Calculated properties

HSE predicts that Rb2LuGaBr5Cl (#1) (remark: doubtful: the cell and its end members may not have kept one structure) has a mixing energy relative to Rb2LuGaBr6 and Rb2LuGaCl6 in the R-3 structure of -2.102 meV atom⁻¹.